First-principles data

When a sheet of VOBr (under an in-plane biaxial strain of +4%) is calculated with optB86b-vdW+U, the net magnetic moment μ is 0.67 μB per atom.
We ran DFT (PBE) on CuNiCo10 [P3m1, No. 156] (+1.6% isotropic strain within the (0001) plane) (remark: doubtful) and found that its net magnetic moment μ is 1.46 μB per atom.
When NiMnP [P-62m, No. 189] is calculated with r2SCAN meta-GGA, the net magnetic moment μ is 1.06 μB per atom.
We ran WC on PdCrOSe [Pm, No. 6] (+1.6% strain along [001], no Poisson relaxation) and found that its net magnetic moment μ is 0.00 μB per atom.
When CoHfSi [F-43m, No. 216] (under 16 GPa) is calculated with r2SCAN meta-GGA, the net magnetic moment μ is 0.34 μB per atom.
When RuCu2Ni [P4/mmm, No. 123] is calculated with DFT (PBE), the net magnetic moment μ is 0.42 μB per atom.
When Pt4Co2Ge3 [Amm2] is calculated with optB88-vdW, the net magnetic moment μ is 0.15 μB per atom.
In experiments on unstrained Mn4N (Pm-3m), the saturation moment per atom is 0.2 μB (0 K). When Mn4N [Pm-3m, No. 221] (-1.2% isotropic strain within the (111) plane) is calculated with DFT (PBE) (remark: doubtful), the net magnetic moment μ is 0.32 μB per atom.
We ran PBE+U on PdFe3K2O6 [R-3m, No. 166] and found that its net magnetic moment μ is 0.33 μB per atom.
When Co7Nb4Ge6 [Im-3m, No. 229] (in the unit cell of Zr4Co7Ge6) is calculated with DFT (PBE), the net magnetic moment μ is 0.28 μB per atom.
When NiPdLa4O8 [C2/m, No. 12] is calculated with HSE06 hybrid DFT (remark: not the ground state), the net magnetic moment μ is 0.14 μB per atom.
When TiGaCl6 [R3] is calculated with DFT-LDA, the net magnetic moment μ is 0.12 μB per atom.
When Mn2CoNiGe2 [P-6m2] is calculated with r2SCAN meta-GGA, the net magnetic moment μ is 1.28 μB per atom.
When NiFeB2 [Imma, No. 74] is calculated with DFT (PBE), the net magnetic moment μ is 0.19 μB per atom.
We ran DFT (PBE) on MoWV2Te8 [P3m1, No. 156] and found that its net magnetic moment μ is 0.13 μB per atom.
We ran r2SCAN+rVV10 on Fe3Cr3Ge2 [Amm2, No. 38] (remark: doubtful) and found that its net magnetic moment μ is 0.88 μB per atom.
We ran r2SCAN meta-GGA on CeAsO4 [I41/a] and found that its net magnetic moment μ is 0.17 μB per atom.
In experiments on unstrained Ni3Mn (Cu3Au(L1_2) type, ordered, Pm-3m), the saturation moment per atom is 1.1 μB (extrapolated to 0 K, highest reported value). When L12 Ni3Mn (-2.25% isotropic strain within the (001) plane) is calculated with DFT-LDA, the net magnetic moment μ is 1.20 μB per atom.
We ran DFT (PBEsol) on RuTiSr2O6 [P4/mmm, No. 123] (+3.6% isotropic strain within the (100) plane) and found that its net magnetic moment μ is 0.05 μB per atom.
When Sr2TiFeO6 [P4/mmm] is calculated with HSE06 hybrid DFT, the net magnetic moment μ is 0.40 μB per atom.
We ran DFT (PBEsol) on Fe2V [P-3m1, No. 164] and found that its net magnetic moment μ is 0.58 μB per atom.
We ran PBE+D3(BJ) on ReMo3S4Se4 [P-6m2, No. 187] and found that its net magnetic moment μ is 0.04 μB per atom.
We ran PBE+U on MnInRb2F6 [P-3m1, No. 164] and found that its net magnetic moment μ is 0.00 μB per atom.
We ran DFT (PBE) on V9Co2As4 [P4/mbm] and found that its net magnetic moment μ is 0.00 μB per atom.
We ran DFT-LDA on FeOCl [P2/c, No. 13] (+1% strain along [100], no Poisson relaxation) and found that its net magnetic moment μ is 0.00 μB per atom.
When Al4NiPt2Co [I4mm, No. 107] (-2% isotropic strain within the (001) plane) is calculated with DFT (PBEsol), the net magnetic moment μ is 0.00 μB per atom.
We ran rev-vdW-DF2 on H2NiO2 [P-3m1] (+1.5% biaxial strain in the (0001) plane, other dimensions held) and found that its net magnetic moment μ is 0.40 μB per atom.
We ran rev-vdW-DF2 on ReTiS4 [P-6m2, No. 187] (in the unit cell of WReS4) and found that its net magnetic moment μ is 0.09 μB per atom.
We ran DFT (PBE) on Cu2NiCo [Imm2, No. 44] and found that its net magnetic moment μ is 0.49 μB per atom.
We ran DFT (PBEsol) on Ni3FeB4 [Pm, No. 6] (+1.8% [010]/[001] shear strain) and found that its net magnetic moment μ is 0.07 μB per atom.
When CoMn3La4Si4 [Pmm2, No. 25] is calculated with DFT (PBEsol), the net magnetic moment μ is 0.33 μB per atom.
We ran PBE+U on MoNiCa2O6 [Fm-3m, No. 225] and found that its net magnetic moment μ is 0.20 μB per atom.